Calculated properties

With PBEsol, we obtain for Co(Bi) in zircon-type BVO (1 in 8) a computed gap between the highest occupied and lowest unoccupied levels of 0.357 eV.

With PET-OMat-S (machine-learned potential), we obtain for IrRuLaB2 (#119) a lowest optical phonon frequency at Γ (imaginary shown as negative) of 88.32 cm-1.

Calculations on the (010) surface of Pb2Cd2S3Te (Cm) (4.1 Å film) with PBEsol (remark: doubtful: the cells may differ in a second way, such as a distortion that only some of them made, so their differences needn't come from the stated change) yield a γ_surf of 0.2 J/m².

Calculations on V(Pd)^× (site 1 of 4) in ZnCu2Pd9 (#123) (48-atom cell) with r2SCAN+rVV10 yield a density of electronic states g(E) within roughly 0.4 eV on either side of the Fermi level of 0.844 states/eV per atom.

Calculations on MgZn2P2 (P-3m1) with LAK yield a harmonic mean of the directional hole effective masses of 0.355 m_e.

Calculations on Mn substituting for Ru in RuCo2NiAl4 (C2) (1 in 4) with r2SCAN yield a unit-cell parameter a of 5.767 Å, a unit cell dimension b of 11.44 Å and a c-axis length of 2.915 Å.

With r2SCAN, we obtain for Au2PdLa3Mg3 (#189) a density of electronic states g(E) within roughly 0.2 eV on either side of the Fermi level of 0.836 states/eV per atom.

Calculations on Bi substituting for Fe in Fe3Ge (Pm-3m) (16.7% Bi) with HSEsol yield a density of electronic states g(E) within roughly 0.4 eV on either side of the Fermi level of 0.387 states/eV per atom, a spin polarisation of the electronic states near the Fermi level of -34.34 %, a net spin magnetic moment per cell of 14.98 μB and a maximum spin magnetic moment on a single atom of 3.134 μB.

Calculations on MnZr5Sb2(100) surface (#140) (11.0 Å film) with HSE06 yield a total magnetic moment per atom of 0.1 μ_B/atom.

With vdW-DF-cx, we obtain for Nb3N(001) surface (#62) (8.1 Å film) (remark: doubtful: it includes the strain energy of another functional's geometry) a γ_surf of 2.9 J/m².

With Stillinger-Weber (force field), we obtain for Hg4S2SeTe (#38) a θD from elastic constants of 169.9 K.

Calculations on Ga2AgSc8 (#12) with HSE12 yield a density of electronic states g(E) within roughly 0.4 eV on either side of the Fermi level of 0.645 states/eV per atom.

Calculations on Al2Ga4P3As3 (#115) with r2SCAN yield a unit-cell parameter a of 3.936 Å and a c-axis length of 16.69 Å.

With HISS, we obtain for AgC4N3 (Ima2) a computed energy gap of 5.3 eV.

With HSEsol, we obtain for InZn2Hf3(110) surface (#123) (8.5 Å film) a work function of 4.0 eV.

Calculations on NaAlSn2O6 (R3) with PBEsol yield a mean atomic volume of 11 A^3/atom.